Simulation summary

surface decomposition of Si2Cl6* to SiCl2SiCl3* + Cl* on the Si termination of CoSi2(111) by harmonic transition-state theory on rev-vdW-DF2 (remark: this method missed its lab check on barriers) -> log10 k_fwd (s⁻¹) at 200 °C 3.6, log10 k_fwd (s⁻¹) at 300 °C 5.2, log10 k_fwd (s⁻¹) at 400 °C 6.2, log10 of the reverse rate coefficient in s⁻¹ per surface site at 300 °C, for unit coverages of the reacting species -2.8, log10 of the reactive sticking probability at 300 °C -8.0
5-atom Ir cluster on the Rh(111) surface, adsorption only, no surface reaction by r2SCAN+rVV10 (remark: this method missed its lab check; the program warned about an electronic state; the slab's magnetism may be an artefact) -> energy of the heaped or upright form less the flat-lying form 0.70 eV
antipolar orthorhombic (Pbca) HfO2 with Ce on 12.5% of the cation sites, with the dopants filling adjacent cation planes in turn, normal to the polar phase's b axis, stress-free, Hf28Ce4O64 cell by HSE06 on r2SCAN+rVV10 geometries (remark: not checked against measurements) -> theoretical band gap (counting any defect levels) 4.04 eV
Al2O3/SiO2 bilayer on (001) silicon, Si atom (bonded to 4 O at 1.59 to 1.70 Å; 2.4 Å into the amorphous SiO2 from the Si/SiO2 interface at the channel's upper face) in a stack by DFT-HSE06 (remark: one small model of the interface) -> ground-state intrinsic atomic orbital (IAO) charge on the silicon atom 1.81 e
reaction AlH(iPr-amd)* → AlH* + iPr-amd* on Al/Ni-terminated NiAl(110), iPr-amd: N,N'-diisopropylacetamidinate by r2SCAN+rVV10//rev-vdW-DF2 (remark: this method puts whole depositions too far uphill) -> ΔE_rxn (species adsorbed separately) 1.04 eV
diamond cubic Si (space group Fd-3m), B on Si's site next to interstitial Ni, net spin 1 μB at charge 0 and 0 μB at charge -1 by HISS (remark: such barriers missed their lab check, and real ones can be far lower) -> hole capture barrier from Marcus theory (initial charge state -1) 0.76 eV
formation of [Zn(C4H4NO2)(H2O)5]⁺ from [Zn(H2O)6]²⁺ and C4H4NO2⁻ with release of H2O in aqueous solution, ligand, in any protonation state: succinimidate by ωB97M-V/C-PCM//B3LYP-D4 with no outer waters (remark: the same calculation in ωB97M-V/SMD missed its lab check) -> lg K for complex formation at 25 °C 14.8
the reaction hfac* + NH3* → Hhfac* + NH2* on Cu(111), Hhfac: hexafluoroacetylacetone (enol), hfac: hexafluoroacetylacetonate by harmonic transition-state theory on r2SCAN+rVV10//rev-vdW-DF2 (remark: the same calculation in rev-vdW-DF2 missed its lab check on barriers) -> log10 of the reverse rate coefficient in s⁻¹ per surface site at 300 °C, for unit coverages of the reacting species 12.5
gas-phase ion-pair formation e⁻ + InCl(OEt) → In(OEt)⁺ + Cl⁻ + e⁻ by PBE0-D3(BJ)//ωB97X-D3(BJ) (remark: not checked against measurements) -> thermodynamic threshold energy at 0 K 6.66 eV
clean (110) facet of W, reaction Ta(NMe2)5 → Ta(NMe2)4* + NMe2* (Ta(NMe2)5 = pentakis(dimethylamido)tantalum) at a full inhibitor layer of aniline (bound by aniline → C6H6N* + ½ H2; 2.0 per nm²), 1.48 nm² of surface per supercell by r2SCAN+rVV10 -> Bader charge of the reacting W atom at the transition state 0.30 e, Bader charge of the reacting Ta atom at the transition state 2.50 e, Bader charge of the reacting N atom at the transition state -1.16 e
BH_ads on iridium (211) by rev-vdW-DF2 -> Bader net charge Q_ads 0.16 e, Δφ on adsorption at 1.09 nm² per adsorbate 0.02 eV, highest-frequency harmonic mode of the adsorbate 2445 cm^-1
gas-phase reaction Bi(NEtMe)3 → BiH(NEtMe)2 + MeN=CHMe by CCSD(T)//PBE0-D3(BJ) (remark: not checked against measurements) -> heat of reaction at 298 K (ΔH, negative if exothermic) 82.1 kJ mol⁻¹
amorphous indium gallium oxide (2:1 In:Ga) with one O replaced by N, O site originally coordinated by two Ga at 1.87 and 1.89 Å and two In at 2.41 and 2.47 Å by HISS (remark: a learned potential made the glass; not checked against measurements, and a related check on crystals missed; a single hole may be bound too weakly; one site in one model; a lower form of another sort isn't counted) -> transition level ε(+/0) measured down from the CBM 1.59 eV, transition level ε(0/-) measured down from the CBM 2.06 eV, transition level ε(+/0) measured from the VBM 1.78 eV, transition level ε(0/-) measured from the VBM 1.31 eV
one Re atom on free-standing monolayer 1H-MoSe2 with one Mo vacancy by RPBE on r2SCAN+rVV10 geometries (remark: the same calculation in r2SCAN+rVV10 missed its lab check) -> energy at the global minimum site vs. adatom on the pristine sheet -10.30 eV
initially clean β-Si3N4(10-10) with 4.5 Cl/nm² adsorbed, reaction HCl(g) → Cl(surface) + 1/2 H2(g), periodic surface cell, 1.32 nm² in area by RPBE//r2SCAN+rVV10 (remark: not checked against measurements; a rebuilt layer, which a real surface needn't reach) -> integral reaction energy at this coverage, averaged from zero coverage -1.34 eV
zinc-blende BP (space group F-43m), Sb on P's site, neutral, 1e20 defects/cm³ by r2SCAN + T-matrix and Boltzmann transport (remark: this method missed its lab check) -> κ_lat(200 K) 225 W/m-K, κ_lat(400 K) 117 W/m-K, κ_lat(600 K) 84.1 W/m-K
hexagonal La2O3 (space group P-3m1, no. 164), hydrogen–hydrogen defect pair (H_i–H_i), charge +2, at a 4-fold site of O, C1 but nearly Cs symmetry, local vibrational mode: the 3rd highest of 6, a bend or wag of H across its bond to O by RPBE at r2SCAN's lattice -> vibrational frequency in the harmonic approximation 1166 cm^-1
the gas-phase ion-pair formation e⁻ + SiHMe3 → SiHMe2⁺ + CH3⁻ + e⁻ by CCSD(T)//ωB97X-D3(BJ) (remark: not checked against measurements) -> thermodynamic threshold energy at 0 K 10.57 eV
InGaZnO4 (space group P2/m, no. 10), oxygen–gallium defect pair (O_i–Ga_Zn), Ga and Zn ordered in rows, charge 0, spin 1/2, about C1 symmetry, nucleus: Zn with 6 O at 2.00 to 2.29 Å, 2.29 Å from the atom with the most spin by DFT-HSE06 (remark: this charge is never the stable one; the isotropic part lacks core polarization) -> zinc-67 hyperfine interaction along the principal axis of weakest coupling -6.44 MHz, zinc-67 hyperfine interaction along the principal axis of intermediate coupling strength -11.8 MHz, largest-magnitude principal value of the ⁶⁷Zn hyperfine tensor -13.9 MHz
w-AlN, hydrogen interstitial (H_i), q = -1, w/o free-carrier scattering, directional avg. by HSE06 (partly with r2SCAN force constants) + T-matrix and Boltzmann transport (remark: the same calculation in r2SCAN missed its lab check on dopants that give free carriers; the defect's scattering is probably a little low) -> k_L (300 K, defect conc. 1e17 cm⁻³) 340 W/m-K, κ_ph (T = 300 K, n_def = 1 × 10¹⁸ cm⁻³) 339 W/m-K, κ_L at 300 K with 1 × 10¹⁹ defects/cm³ 328 W/m-K, k_ph (300 K, defect conc. 1e20 cm⁻³) 262 W/m-K, lattice thermal conductivity at 300 K for a defect concentration of 1 × 10²¹ cm⁻³ 124 W/m-K
alpha-Al2O3, nitrogen–carbon defect pair (N_O–C_O), charge +2, spin 1/2, about C1 symmetry, nucleus: O with 1 C at 1.49 Å and 3 Al at 1.87 to 2.09 Å, 1.49 Å from the atom with the most spin by DFT-HSE06 -> p-projected spin magnetization within the atom's PAW sphere 0.033 electrons
rhombohedral YOF (space group R-3m), interstitial Zn by DFT-HSE06 -> nearest-neighbour Zn–O distance, charge state +2 1.91 Å
Re3N (space group P-6m2, no. 187), (0001) surface orientation, [11-20] transport direction, no grain boundaries, purely diffuse surface scattering by r2SCAN + a Boltzmann size-effect model (remark: not checked against measurements; its bulk resistivity comes from a calculation that missed its lab check) -> film resistivity ρ at t = 5 nm, T = 295 K 21.9 μΩ-cm, film resistivity ρ at t = 10 nm, T = 295 K 19.4 μΩ-cm, film resistivity ρ at t = 20 nm, T = 295 K 18.0 μΩ-cm
clean (110) facet of Mo, reaction Ru(EtCp)(dmpd) → Ru(dmpd)* + EtCp* (Ru(EtCp)(dmpd) = (2,4-dimethylpentadienyl)(ethylcyclopentadienyl)ruthenium), 1.12 nm² of surface per supercell by r2SCAN+rVV10 (remark: not checked against measurements) -> ΔE_r for forming the adsorbed products from the non-interacting reactants -4.27 eV